{"formula": "Hf4Ni2AsP", "sg": "P-1", "xc": "HISS", "remark": "doubtful: it includes the strain energy of another functional's geometry", "Hf2NiP–Hf2NiAs mixing energy (P21/m endmembers as reference) [meV/atom]": 2.710}
{"formula": "(10-10)-oriented hexagonal intermetallic Pt5Ni surface", "sg": "P-62m, No. 189", "case": "t_film = 8.1 Å", "xc": "HISS", "net magnetic moment μ [μB per atom]": 0.66}
{"formula": "(010)-oriented monoclinic calcium aluminum bismuth oxide Ca2AlBiO6 surface", "sg": "P2_1/c, No. 14", "case": "t_film = 11.1 Å", "xc": "r²SCAN+D3(BJ)-ATM", "E_vac − E_VBM [eV]": 6.12}
{"formula": "(11-20)-oriented rhombohedral intermetallic Pt3Ni5 surface", "sg": "R3m, No. 160", "case": "t_film = 6.6 Å", "xc": "GGA-PBEsol", "surface energy γ [J/m²]": 2.31}
{"formula": "orthorhombic ordered Hf0.5Zr2.5CP", "sg": "Amm2, No. 38", "xc": "HSEsol", "density of states within about 0.4 eV of the Fermi energy [states/eV per atom]": 0.339}
{"formula": "tetragonal germanium telluride (GeTe)", "sg": "P4/m, No. 83", "case": "(001) surface plane, t_film = 9.9 Å", "xc": "GGA-PBEsol", "surface energy γ [J/m²]": 0.41}
{"formula": "(010)-oriented monoclinic intermetallic ZnAl3 surface", "sg": "C2/m, No. 12", "case": "t_film = 7.0 Å", "xc": "GGA-PBEsol", "surface energy γ [J/m²]": 1.06}
{"formula": "(100)-oriented orthorhombic rubidium barium bromide RbBaBr3 surface", "sg": "Pmmn, No. 59", "case": "t_film = 9.8 Å", "xc": "HSE12s", "E_vac − E_VBM [eV]": 6.89}
{"formula": "monoclinic SnZrHfS2Te3Se", "sg": "Cm, No. 8", "xc": "DFT-LDA", "remark": "doubtful: it includes the strain energy of another functional's geometry", "HfZr2S2Te3Se–HfSn2S2Te3Se mixing energy (P1 endmembers as reference) [meV/atom]": -11.45}
{"formula": "(10-10)-oriented hexagonal intermetallic BaSr2Ag6 surface", "sg": "P6/mmm, No. 191", "case": "t_film = 7.1 Å", "xc": "DFT-LDA", "computed E_gap [eV]": 0.00}
{"formula": "tetragonal intermetallic MoCoPt14", "sg": "P4/mmm, No. 123", "case": "neutral Pt monovacancy (site 3 of 5), vs. pure elements, 32 atoms/cell", "xc": "optPBE-vdW", "remark": "doubtful: it includes the strain energy of another functional's geometry", "energy of formation [eV]": 1.24}
{"formula": "rhombohedral ruthenium silver bismuth oxide RuAgBi2O6", "sg": "R3, No. 146", "case": "neutral H in an interstitial position, 30 atoms per supercell", "xc": "LC-ωPBE", "computed widest DOS gap near the Fermi level E_F [eV]": 5.577, "computed occupied-unoccupied gap [eV]": 5.577, "net spin magnetic moment per cell [Bohr magnetons]": 8, "max. atomic spin moment m_s [Bohr magnetons]": 1.849}
{"formula": "ScPd5Te", "sg": "P4/mmm", "case": "neutral Sc vacancy, 28-atom cell", "xc": "r²SCAN", "density of states within about 0.4 eV of the Fermi energy [states/eV per atom]": 0.345}
{"formula": "tetragonal intermetallic Fe2CoPd3", "sg": "P4/mmm, No. 123", "xc": "v2-sregTM", "net magnetic moment μ [μB per atom]": 1.49}
{"formula": "trigonal PbRbSbCl6", "sg": "P312, No. 149", "case": "neutral H in an interstitial position, 27 atoms per supercell", "xc": "PBEsol+D3(BJ)", "net spin magnetic moment per cell [Bohr magnetons]": 1, "max. atomic spin moment m_s [Bohr magnetons]": 0.605}
{"formula": "cubic beryllium oxide (BeO)", "sg": "Pm-3n, No. 223", "xc": "GGA-PBEsol", "computed widest DOS gap near the Fermi level E_F [eV]": 5.205, "computed occupied-unoccupied gap [eV]": 5.205, "measured": "BeO (P63mc): band gap = 10.6 eV"}
{"formula": "tetragonal aluminum sulfide (Al2S3)", "sg": "I4_1md, No. 109", "case": "Te on the S site (3-fold site), 1-in-24 replacement", "xc": "B3PW91", "computed widest DOS gap near the Fermi level E_F [eV]": 4.130, "computed occupied-unoccupied gap [eV]": 4.130, "measured": "undoped Al2S3 (wurtzite): band gap = 4.1 eV (298 K)"}
{"formula": "(100)-oriented ThCr2Si2-type Co2RbSe2 surface", "case": "t_film = 7.6 Å", "xc": "r²SCAN", "density of states within about 0.2 eV of the Fermi energy [states/eV per atom]": 0.320, "spin polarisation of the electronic states near the Fermi level [%]": -44.24, "max. atomic spin moment m_s [Bohr magnetons]": 2.164}
{"formula": "(010)-oriented orthorhombic ordered Sc0.6Ga0.4N surface", "sg": "Immm, No. 71", "case": "t_film = 8.9 Å", "xc": "r²SCAN", "E_vac − E_VBM [eV]": 4.22}
{"formula": "MgPbSSe", "sg": "P2/m", "xc": "HLE17", "hole conductivity effective mass (directional harmonic mean) [m_0]": 0.386}
{"formula": "tetragonal intermetallic Ta4Nb3V", "sg": "P4/mmm, No. 123", "case": "Pb on the Nb site (14-fold site), 1-in-12 replacement", "xc": "GGA-PBEsol", "substitution energy E_sub [eV]": 0.72}
{"formula": "Y2HfGa2", "sg": "P4/mbm", "case": "(100) surface, 10.9 Å film", "xc": "GGA-PBEsol", "density of states within about 0.2 eV of the Fermi energy [states/eV per atom]": 1.106}
{"formula": "rhombohedral ordered Rb0.5K0.5PbI3", "sg": "R3, No. 146", "case": "Te on the I site (site 1 of 2), 1-in-18 replacement", "xc": "GGA-PBEsol", "substitution energy E_sub [eV]": 2.25}
{"formula": "(001)-oriented filled β-Mn-type Pt2Mo3N surface", "case": "t_film = 6.8 Å", "xc": "HSE", "remark": "doubtful: it includes the strain energy of another functional's geometry", "surface energy γ [J/m²]": 2.91}